Compound	Symmetry	Functional	Film's extinction coefficient k at 248 nm	Film's refractive index n at 248 nm
Ge₂TeSe	R3̄m	r2SCAN with the gap of HSE06, with independent particles	2.57	0.53